Calculated properties

LAK on r²SCAN geometries gives the P-4m2 phase of Si3Ge with selenium substituted for 2.08% of its silicon atoms (7.5×10²⁰ dopants per cm³) (ordered alloy, charge-neutral dopants repeated periodically, Si_2Ge_2-coordinated site, cell at the pristine-host r2SCAN lattice, site symmetry mm2 (C2v), spin-orbit omitted) (remark: not checked against measurements; another form is close in energy, and other methods may prefer it; its carriers are neither clearly free nor bound) a calculated change in Eg with doping (host-like valence edge to host-like conduction edge) of 0.025 eV.
r2SCAN meta-GGA predicts that Mo-substituted α-Ga2O3 (R-3c, 1.56% Mo on the Ga site, 6.5×10²⁰ cm⁻³) (neutral dopants arranged periodically, fixed undoped r2SCAN cell, without spin-orbit interaction) (remark: not checked against measurements; other states lie between the host-like edges) has a calculated change in Eg with doping (host-like valence edge to host-like conduction edge) of 0.066 eV.
TASK on r²SCAN geometries gives CdTe (F-43m) with As on 1.56% of the Te sites (2.3×10²⁰ cm⁻³) (periodic array of neutral dopants, at the undoped r2SCAN+rVV10 lattice, no spin-orbit coupling) (remark: the same calculation in HSE06 missed its lab check) a calculated change in Eg with doping (host-like valence edge to host-like conduction edge) of -0.050 eV.
TASK on r²SCAN geometries gives the P-4m2 phase of Si3Ge with thallium substituted for 3.12% of its germanium atoms (3.8×10²⁰ dopants per cm³) (ordered alloy phase, periodic dopants in the neutral charge state, undoped r2SCAN lattice vectors, spin-orbit effects omitted) (remark: the same calculation in HSE06 missed its lab check) a calculated change in Eg with doping (host-like valence edge to host-like conduction edge) of -0.154 eV.
LAK on r²SCAN geometries gives 2H-CdSe (P6₃mc) with Al substituting for 1.39% of the Cd, 2.4×10²⁰ cm⁻³ (ordered neutral dopants, r2SCAN+rVV10 lattice parameters of the pristine host, spin-orbit coupling neglected) (remark: the same calculation in HSE06 missed its lab check) a calculated change in Eg with doping (host-like valence edge to host-like conduction edge) of -0.007 eV.
TASK on r²SCAN geometries gives Sn-doped AlSb (F-43m, 5.4×10²⁰ cm⁻³, 3.12% of Al sites substituted) (ordered neutral dopants, r2SCAN+rVV10 lattice parameters of the pristine host, spin-orbit coupling neglected) (remark: not checked against measurements) a calculated change in Eg with doping (host-like valence edge to host-like conduction edge) of 0.014 eV.
LAK on r²SCAN geometries gives Sn-doped GaSb (F-43m, 5.5×10²⁰ cm⁻³, 3.12% of Sb sites substituted) (ordered neutral dopants, r2SCAN+rVV10 lattice parameters of the pristine host, spin-orbit coupling neglected) (remark: the same calculation in HSE06 missed its lab check) a calculated change in Eg with doping (host-like valence edge to host-like conduction edge) of -0.033 eV.
HSE06 on r²SCAN geometries predicts that cubic BN (F-43m) doped with C on 6.25% of the N sites (5.3×10²¹ cm⁻³) (neutral dopants arranged periodically, fixed undoped r2SCAN cell, without spin-orbit interaction) (remark: this method missed its lab check) has a calculated change in Eg with doping (host-like valence edge to host-like conduction edge) of -0.517 eV.
r2SCAN meta-GGA gives crystalline BAs (F-43m) containing 3.12 Sn_B impurities per hundred B sites (1.1×10²¹ cm⁻³) (neutral dopants arranged periodically, fixed undoped r2SCAN cell, without spin-orbit interaction) (remark: the same calculation in HSE06 missed its lab check) a calculated change in Eg with doping (host-like valence edge to host-like conduction edge) of -0.111 eV.
r2SCAN meta-GGA predicts that S-doped InSb (F-43m, 2.3×10²⁰ cm⁻³, 1.56% of Sb sites substituted) (ordered neutral dopants, r2SCAN+rVV10 lattice parameters of the pristine host, spin-orbit coupling neglected) (remark: the same calculation in HSE06 missed its lab check) has a calculated change in Eg with doping (host-like valence edge to host-like conduction edge) of -0.101 eV.